Computed values

Within r2SCAN for the defects, against the other code's G0W0 band edges, MgZn₂O₃ (space group Cmc2₁, no. 36) is found to have a p-type limit of E_F − E_V(G0W0) of 0.74 eV and an n-type pinning energy below the G0W0 conduction band minimum of -1.22 eV. Ti₂SiN (10-10) (space group P6₃/mmc, no. 194) was studied in the study of adsorption in HSE06+D4 (starting from r2SCAN's structures), where its adsorption energy of hydrogen from HSE06 with the D4 dispersion correction equals -0.17 eV, its E_ads of OH (HSE06+D4) equals -1.23 eV and its hydrogen adsorption energy minus OH adsorption energy from HSE06 with the D4 dispersion correction equals 1.06 eV. LuPa₃N₄ (space group R-3m, no. 166) was studied in r2SCAN meta-GGA, where its magnetization M equals 0.0 Bohr magnetons per atom. Within r2SCAN+rVV10, KCuHfTe₂S (space group Cmcm, no. 63) is found to have a K_0 of 38 GPa. Within DFT (PBEsol), Nb₅O₄ (310) (space group I4/m, no. 87) is found to have a surface formation energy of 0.7 J/m². Within r2SCAN meta-GGA, Sc₈N₇ (space group Fm-3m, no. 225) is found to have a K_0 of 190 GPa. SnAs₂O₇ (space group C2, no. 5) was studied in r2SCAN, harmonic, where its minimum optical phonon frequency at q = 0 (r2SCAN, imaginary given as negative) equals 94 cm⁻¹, its highest zone-centre mode frequency from r²SCAN, neglecting LO–TO splitting equals 961 cm⁻¹, its lowest phonon frequency at cell-doubling wave vectors from r2SCAN (negative values denote imaginary modes) equals 46 cm⁻¹, its r²SCAN minimum phonon frequency (negative if imaginary, otherwise set to 0) equals 0 cm⁻¹, its highest r2SCAN phonon frequency equals 1015 cm⁻¹ and its r²SCAN mean phonon frequency equals 419 cm⁻¹. Within r2SCAN+U, Sr₄Co₃TeO₁₂ (space group R-3, no. 148) is found to have a ΔH_f of -2.1 eV per atom. W₂TeS₃ (space group P6₃/mmc, no. 194) was studied in the study of doping limits (r2SCAN+rVV10, against HSE06's band edges), where its CBM energy minus n-type Fermi-level pinning energy equals -0.93 eV. Within HSE06 hybrid DFT, TlGdSe₂ (space group P6₃/mmc, no. 194) is found to have a calculated band gap E_g of 1.9 eV. Fe₂VAl (space group P4/mmm, no. 123) was studied in r2SCANh, where its maximum magnetic moment on an individual atom equals 2.85 μ_B and its μ_0M equals 0.25 T. Within vdW-DF-cx, Sc₄O₄(OH)₂Se (space group R-3m, no. 166) is found to have a theoretical density of 4.02 g/cm3 and an E_compound − E_competing phases of 60 meV per atom. Within r2SCAN+U, KCa₈Cu₇F₃₂ (space group Cmmm, no. 65) (remark: the magnetic order is undecided) is found to have a maximum magnetic moment on an individual atom of 0.80 μ_B, a μ_0M of 0.04 T and a ferromagnetic stabilization energy relative to the lowest competing magnetic order of 0.0 meV per magnetic atom. AuHf30SbC15TeBr28 (space group Cm) was studied in r2SCAN meta-GGA, where its magnetization M equals 0.0 Bohr magnetons per atom. SrPdSnSe2S2 (space group P4/nbm) was studied in an optimally tuned hybrid (PBE-based), where its tuned percentage of short-range HF exchange equals 30.0 % and its quadratic spread of the Wannier function used to tune the functional equals 2.36 Å². Within r2SCAN meta-GGA, Zn2Ti3O8 (space group P63mc) is found to have an average volume per atom of 11 A^3/atom. Tl₈Ge₅O₁₄ (space group R-3c, no. 167) was studied in r2SCAN meta-GGA, where its magnetization M equals 0.0 Bohr magnetons per atom. Within r2SCAN meta-GGA, ZnIn₂SnP₄ (101) (space group I-42m, no. 121) is found to have a surface formation energy of 0.8 J/m². Sn2SbTe (space group R3m) was studied in r2SCAN+rVV10, where its K_0 equals 34 GPa. zinc cyanamide (space group I-42d, no. 122) was studied in HSE06 hybrid DFT, where its ΔH_f equals 0.3 eV per atom. Within r2SCAN meta-GGA, the (001) surface of SnIr2Te2Se (space group P21) (remark: on (001), C next to Ir, H to Ir and Sn) is found to have a final-state energy for CH₄ dissociation onto adjacent sites (r2SCAN) of 0.11 eV. Within r2SCAN meta-GGA, Nb₂Ge (space group Pnma, no. 62) is found to have an average volume per atom of 17 A^3/atom. Within HSE06 hybrid DFT, HoHI2 (space group P63/mmc) (remark: 4f levels left out) is found to have a calculated minimum direct band gap of 3.97 eV and a bandgap calculated with spin–orbit coupling (SOC) of 3.49 eV. Within r2SCAN meta-GGA, Sc₂Zr₅GeSe₁₄ (space group P1, no. 1) is found to have a magnetization M of 0.0 Bohr magnetons per atom. Within r2SCAN meta-GGA, Ti₆N₅ (11-21) (space group P6₃/mcm, no. 193) is found to have a surface formation energy of 2.2 J/m². Within DD-r2SCANH with spin-orbit coupling, AgCuMgSiTe4 (space group Pc) is found to have a calculated band gap E_g of 1.7 eV. NaOH·H₂O (space group P2₁/c, no. 14) was studied in HSE06 hybrid DFT, where its calculated band gap E_g equals 6.0 eV. Ba3Ag2Sc2O5Te2 (space group I4/mmm) was studied in r2SCAN meta-GGA, where its high-frequency dielectric constant equals 5.89, its frequency of the softest optical mode at the Brillouin-zone center equals 46 cm⁻¹ and its highest optical phonon frequency for q → 0 including the nonanalytic term equals 798 cm⁻¹. Within r2SCANh, W₈Sb₁₆O₄₇S (space group P1, no. 1) is found to have a bandgap calculated with spin–orbit coupling (SOC) of 2.14 eV, a theoretical density of 6.68 g/cm3 and an E_compound − E_competing phases of 19 meV per atom. fluorite-type nickel disilicide (111) was studied in r2SCAN meta-GGA (remark: on (111), nearest to Si), where its dissociative adsorption barrier of gas-phase H₂S (r2SCAN) equals 0.12 eV, its activation barrier E_a for H₂S(ads) dissociation calculated with the r2SCAN functional equals 0.22 eV and its r2SCAN transition-state energy for H₂S dissociation equals 0.12 eV. Within a fit to the RPA's screening (on r2SCAN's bands), BiZn₂O₃(OH)₃ (space group P2₁/m, no. 11) is found to have a reciprocal screening length of 1.36 Å⁻¹. Sc₆Hf₃Ge₂C₆ (space group C2/m, no. 12) was studied in r2SCAN meta-GGA, where its ΔH_f equals -0.8 eV per atom.